Computed values

Ru(cod)(CO)3 adsorbed on Ru(0001) precovered with 10.1 H per nm², 1.59 nm² cell, cod: 1,5-cyclooctadiene by rev-vdW-DF2 (remark: a bond is so stretched that an adsorbate may be little more than its pieces; a ligand is bound by another atom than usual; the search may have missed a lower arrangement of the layer) -> nearest-neighbour distance from adsorbate Ru to surface Ru 2.77 Å, closest C(ads)–Ru(surf) contact 2.01 Å, closest O(ads)–Ru(surf) contact 2.14 Å, r_max(Ru–C), adsorbate-internal bonds 2.40 Å, maximum C-C bond length within the adsorbate 1.55 Å, r_max(C–O), adsorbate-internal bonds 1.26 Å